Calculated properties

Crystal, Symmetry, Functional, Remark, Formation energy [eV per atom]
Zr2VNi3, R-3m, r2SCAN+rVV10, doubtful: it includes the strain energy of another functional's geometry, -0.30